crystal, space group, case, functional, remark, result
FeNiB2, No. 31, "(100) slab, film 4.6 angstroms in thickness", PBE, doubtful, nearest-neighbor distance averaged over all atoms 1.943 Å; slab thickness between the outermost nuclei 3.154 Å; separation of the closest pair of atoms 1.817 Å
tetragonal hafnium(IV) oxide, -, "(100) slab, film 7.2 angstroms in thickness", PBE, -, nearest-neighbor distance averaged over all atoms 2.021 Å; slab thickness between the outermost nuclei 5.674 Å; separation of the closest pair of atoms 2.007 Å
TiGeSi, No. 43, "(010) slab, film 8.6 angstroms in thickness", LDA, -, nearest-neighbor distance averaged over all atoms 2.535 Å; slab thickness between the outermost nuclei 6.654 Å; separation of the closest pair of atoms 2.518 Å
Ta2WRu, No. 123, "(110) slab, film 11.2 angstroms in thickness", PBEsol, -, nearest-neighbor distance averaged over all atoms 2.673 Å; slab thickness between the outermost nuclei 8.912 Å; separation of the closest pair of atoms 2.574 Å
MoSi, No. 198, "(001) slab, film 7.3 angstroms in thickness", PBE, -, nearest-neighbor distance averaged over all atoms 2.512 Å; slab thickness between the outermost nuclei 5.667 Å; separation of the closest pair of atoms 2.473 Å
B2 CoFe, No. 221, "(110) slab, film 4.0 angstroms in thickness", PBEsol, -, nearest-neighbor distance averaged over all atoms 2.348 Å; slab thickness between the outermost nuclei 2.000 Å; separation of the closest pair of atoms 2.348 Å
AlBN2, -, "thin (11-20)-oriented layer, approximately 7 Å thick, {110} in cubic notation, with antimony replacing the outermost aluminum", PBEsol, -, nearest-neighbor distance averaged over all atoms 1.619 Å; separation of the outermost nuclei along the surface normal 6.739 Å; minimum distance d_min from a substitution site to any atom in the rest of the slab 2.046 Å
CrNb2CN2, No. 71, "(001) slab, film 4.6 angstroms in thickness", PBEsol, -, nearest-neighbor distance averaged over all atoms 2.098 Å; slab thickness between the outermost nuclei 2.953 Å; separation of the closest pair of atoms 2.068 Å
copper (Cu), No. 225, "(110) slab, film 6.3 angstroms in thickness", PBEsol, -, nearest-neighbor distance averaged over all atoms 2.460 Å; slab thickness between the outermost nuclei 4.903 Å; separation of the closest pair of atoms 2.452 Å
SnPtSSe3, No. 6, "two-dimensional structure, 4 ML", PBE+D3(BJ), -, nearest-neighbor distance averaged over all atoms 2.506 Å; separation of the outermost nuclei along the surface normal 19.22 Å; average interlayer distance d 5.383 Å
PtCuSn2, No. 58, "(010) slab, film 7.0 angstroms in thickness", PBEsol, -, nearest-neighbor distance averaged over all atoms 2.611 Å; slab thickness between the outermost nuclei 5.433 Å; separation of the closest pair of atoms 2.586 Å
PdNiAu2, No. 123, "(110) slab, film 6.2 angstroms in thickness", PBE, -, nearest-neighbor distance averaged over all atoms 2.664 Å; slab thickness between the outermost nuclei 4.144 Å; separation of the closest pair of atoms 2.581 Å